Calculated properties

Ga<sub>2</sub>Mn<sub>5</sub>Sn (space group No. 119); PET-OMat-S (machine-learned potential) (remark: not the ground state); formation energy per atom: -0.01 eV per atom
CdMg<sub>4</sub>Se<sub>8</sub>Zn<sub>3</sub> (space group No. 5); DFT (r2SCAN); electron band mass: 0.18 m₀
Se<sub>6</sub>Sn<sub>2</sub>V (space group No. 12), +3% [010] uniaxial strain, lateral dimensions fixed; r2SCAN+D3(BJ) (remark: doubtful: the k-mesh, or the interpolation on it, may be too coarse); magnetization M: 0.13 μ_B/atom
Ag<sub>3</sub>HfNaTe<sub>4</sub> (space group No. 215); DFT (r2SCAN); V/N: 32.5 Å^3/atom